First-principles data

crystal	space group	system	theory	remark	result
cubic Ra2IrNiO6	No. 225	Au_Ni defect, 1/4 substitution	DFT (PBEsol)	doubtful: the moment doesn't fit the electron count, so bands are partly filled on this k-mesh	N(E) within ~0.4 eV of EF 0.505 states/eV per atom; spin polarization near EF -8.21 %; cell spin magnetic moment 17.29 Bohr magnetons; maximum atom-resolved spin moment 1.600 Bohr magnetons
triclinic Li2Ga22Ge3	No. 1	intermediate pair configuration	DFT (r2SCAN)	doubtful	N(E) within ~0.4 eV of EF 0.299 states/eV per atom
Mg7Zn	P-6m2	neutral Zn vacancy, 48-atom cell	DFT (PBEsol)	doubtful	N(E) within ~0.4 eV of EF 0.341 states/eV per atom
trigonal Hf3Se2Te4	No. 156	V_Hf^{0} defect (site 2 of 3), 36 atoms per supercell	DFT-LDA	-	N(E) within ~0.4 eV of EF 0.366 states/eV per atom